crystal & space group & functional & result \\
\hline
NaIn2UI6 & R3 & r2SCAN+U shifted to the HSE06 gap & refractive index perpendicular to the c axis at 589 nm 2.22; refractive index at 589 nm for light polarized along c 2.18 \\
MgGaO(BO3) & Pnma & DFT (r2SCAN) & bulk modulus K 164 GPa \\
La4SbSe2S & Imma & r2SCAN+rVV10 & density of states at the Fermi level with spin-orbit coupling 0.52 per eV per atom \\
TmNiGa4 & Cmcm & DFT (r2SCAN) & 4p orbital population per Ga atom (occupied states) 2.1; EF-referenced center of mass of the occupied Ga 4p partial DOS -3.92 eV \\